First-principles data

solid Ni(S2CNEt2)2, P21/c phase, molecular solid, 2 formula units in each primitive cell by PBE0-D4//rev-vdW-DF2 (remark: the same calculation in rev-vdW-DF2 missed its lab check on differences between like compounds) -> static sublimation energy (no vibrations) 154.9 kJ/mol, sublimation enthalpy at 298 K 151.7 kJ/mol, D4 dispersion part of the static sublimation energy 143.9 kJ/mol
the reaction 2 RuSi(s) + RuO4(g) → 2 SiO2(s) + 3 Ru(s) by r2SCAN+rVV10//rev-vdW-DF2 (remark: this method missed its lab check, putting depositions too far uphill) -> electronic reaction energy -12.92 eV, reaction free energy with each gas at 1 bar (200 °C) -11.70 eV, reaction free energy with each gas at 1 bar (300 °C) -11.47 eV, reaction free energy with each gas at 1 bar (400 °C) -11.25 eV
freestanding HfO$_{2}$ membrane with (011) faces and 8 cation layers, derived from the polar oIII polymorph (Pca2_1), polar c axis, 1×2 supercell, 1 OH⁻ adsorbed on the positive surface and as many H⁺ on the negative surface per 74 Å² cell by r2SCAN+rVV10 (remark: not checked against measurements; sensitive to the arrangement of H; the k-mesh can miss a band edge) -> electron affinity (from the bulk band edge, polarization's positive face) 1.42 eV, electron affinity (from the bulk band edge, polarization's negative face) 1.93 eV
Zr substituting for Hf at the 180° domain wall on (010) in ferroelectric orthorhombic (Pca2_1) Hf$_{0.5}$Zr$_{0.5}$O$_{2}$, cations ordered in alternating (001) layers, Pbca-type wall reversing the tetragonal pattern but keeping polar-layer registry, q = 0 defect on the (0, 0, 0) site of the paraelectric parent cell, one per 53 Å² of wall by HSE06 on r2SCAN+rVV10 geometries (remark: not checked against measurements) -> binding energy to the wall (positive if they attract) 0.001 eV, size of its energy difference between the two domains 0.001 eV
a single Mg adatom on bare θ-TaN(0001), ending in Ta by transition-state theory on RPBE with rev-vdW-DF2's prefactor (remark: the same calculation in r2SCAN+rVV10 missed its lab check on barriers) -> rate per path of hopping in the easiest direction (25 °C) 2.2e+10 s⁻¹, rate per path of hopping in the easiest direction (100 °C) 5.8e+10 s⁻¹
N on O's site in amorphous In-Ga-Zn oxide (In:Ga:Zn = 10:1:1), at an O site originally bonded to Ga at 1.84 Å, In at 2.04 Å, In at 2.14 Å by HSE (remark: a learned potential made the glass; not checked against measurements, and a related check on crystals missed; one site in one model) -> transition level above valence band (+1/-1) 1.41 eV
Mo$_{2}$N(001) slab (β phase, Mo/N termination) with MoO(HCl)(NH$_{2}$)Cl$_{2}$ adsorbed by optB88-vdW//rev-vdW-DF2 (remark: the same calculation in rev-vdW-DF2 missed its lab check) -> formation energy (against Mo(s), HCl(g), NH3(g), H2O(g) and H2(g)) -6.51 eV
Zn at the Σ5 (001) twist boundary in body-centred cubic Mo, one segregated atom for every 0.99 nm² of boundary by r²SCAN (remark: not checked against measurements) -> free-surface segregation energy from a substitutional site in bulk Mo (negative if bound) (solute left where the cleavage finds it) -1.58 eV
CHCHCH* → C$_{2}$H$_{2}$* + CH* on Si-terminated RhSi(011) (MnP-type, b < a < c) by r2SCAN+rVV10//rev-vdW-DF2 (remark: the same calculation in rev-vdW-DF2 missed its lab check) -> activation barrier from the adsorbed reactant 2.20 eV
gas-phase ion-pair formation e⁻ + SiMeBr2 → SiBr2⁻ + CH3⁺ + e⁻ by CCSD(T)//ωB97X-D3(BJ) (remark: not checked against measurements) -> thermochemical threshold energy at 0 K 10.38 eV
extra lithium atom in a low-density model of amorphous SiO$_{2}$, E$_{F}$ at midgap by HSE06 on r2SCAN geometries (remark: not checked against measurements; the glass is a bond-switching model) -> most stable charge state 1 e
gas-phase reaction ZnCl(NC4H8) → ZnCl + NC4H8, NC4H8: pyrrolidino by ωB97M(2)//PBE0-D3(BJ) (remark: not checked against measurements) -> bond dissociation enthalpy at 298 K 282.5 kJ/mol
Si$_{0.5}$Ge$_{0.5}$(100)-(2×1) with the dangling bond of every dimer atom saturated by one H, Cl atom (in Cl2Si; bonded to Si; one of 2 alike) of reacted SiCl2 (inserted into a surface Ge-Si bond), surface coverage 0.82 nm⁻² by PBEsol ΔSCF on r2SCAN+rVV10 geometries (remark: not checked against measurements; one random arrangement of the alloy; other products may be lower) -> core-level Cl 2p3/2 binding-energy shift (relative to Cl bonded to Si in gaseous SiCl2) -2.11 eV
a 3-atom Ru cluster on bare TiN(111), ending in Ti, lowest form found, unreacted with the surface by GGA-PBEsol (remark: the same calculation in r2SCAN+rVV10 missed its lab check; includes a change of the slab's own moment; the program warned about an electronic state; the slab's magnetism may be an artefact) -> binding energy per atom against isolated adatoms (positive if bound) 0.01 eV, energy to detach one atom as an isolated adatom 0.05 eV
displacement of 4 H$_{2}$O from [Hg(H$_{2}$O)$_{6}$]²⁺(aq) by C$_{5}$H$_{7}$O$_{2}$⁻(aq) to form [Hg(C$_{5}$H$_{7}$O$_{2}$)(H$_{2}$O)$_{2}$]⁺(aq), ligand, in any protonation state: acetylacetonate by r2SCAN-D4/SMD//B3LYP-D4 with 12 explicit outer waters (remark: the same calculation in ωB97M-V/SMD missed its lab check; the method's mean absolute error on like measurements is 1.9 log units) -> log10 of the binding constant at 25 °C 11.3
native cobalt oxide, modelled as wurtzite CoO(0001) with 5.7 bridging OH/nm², reaction Ru(tmm)(CO)3 → Ru(tmm)(CO)2* + CO (Ru(tmm)(CO)3 = tricarbonyl(trimethylenemethane)ruthenium), 1.40 nm² supercell by HSE06-D3(BJ)//r2SCAN+rVV10 (remark: r2SCAN+rVV10 missed its lab check on barriers; a lower path may exist) -> activation barrier (from the adsorbed state) 1.85 eV, transition-state energy (relative to the separated reactants) 1.18 eV
gallium zinc oxide (amorphous, 1 Ga per 5 Zn), O atom (bonded to 4 Zn at 2.00 to 2.07 Å), no defects, quench #1 by LAK on r2SCAN geometries (remark: such values missed their lab check; a learned potential made the glass) -> quadrupole coupling C_Q of ¹⁷O -3.67 MHz
gas-phase oxidative addition Ir(C2H4)Cp + NH3 → IrH(C2H4)(NH2)Cp by PBE0-D3(BJ)//ωB97X-D3(BJ) (remark: the same calculation in ωB97M-V missed its lab check on activation energies) -> activation enthalpy at 298 K (from separated reactants, singlet path) -12.0 kJ/mol
gaseous P(CF3)3, name: tris(trifluoromethyl)phosphine by ωB97X-D3(BJ) -> Hirshfeld charge on the P atom 0.13 e, Hirshfeld charge on each trifluoromethyl ligand -0.04 e
gaseous GaMe(NHtBu)⁺, singlet, cation of: (tert-butylamido)(methyl)gallium by ωB97X-D3(BJ) -> zero-point energy 4.764 eV
bare W(110), full inhibitor layer of benzaldehyde (bound by benzaldehyde → C7H5O* + ½ H2), 1.48 nm² cell, 2.0 molecules per nm² by r2SCAN+rVV10 (remark: this method missed its lab check on layers' densities and losses) -> mean reaction energy per molecule -3.93 eV, reaction energy of putting back the most weakly held molecule -3.81 eV
unsupported 8-cation-layer slab model of the (100) surface of cubic fluorite CeO$_{2}$ (Fm-3m), clean surface by r2SCAN on r2SCAN+rVV10 geometries (remark: not checked against measurements) -> surface energy (mean of both faces) 1.68 J/m², energy relative to the bulk cubic (fluorite, Fm-3m) phase 386.3 meV per cation, magnitude of the difference between its faces' vacuum levels 0.01 eV
CO on an a-SiO$_{2}$ slab with surface densities of 2.1 trimethylsiloxy and 2.1 OH per nm², adsorbed as the whole molecule, 0.69 per square nanometre by ωB97M-V//r2SCAN+rVV10 (remark: not checked against measurements; one small patch, and a learned potential made the glass; the surface is metastable, as it has a lower form; at best metastable, as a reacted form is lower in r2SCAN+rVV10) -> adsorption energy (negative if bound) -0.22 eV
gas-phase dissociative electron attachment e⁻ + GeMe3(OCH2CF3) → GeMe3 + OCH2CF3⁻ by ωB97M-V//ωB97X-D3(BJ) (remark: not checked against measurements) -> thermochemical threshold energy at 0 K 1.71 eV